1. Hf3Ti2Pt3 (P63/mcm), neutral B interstitial, 32-atom cell, from the pure elements: DFT (LDA) (remark: doubtful: it includes the strain energy of another functional's geometry) defect formation energy -1.09 eV
2. intermetallic SrMgGa4 (P-6m2, hexagonal), (11-20)-oriented surface, 11.0 Å thick: DFT-PBEsol DOS within ~0.2 eV of E_F 0.468 states/eV per atom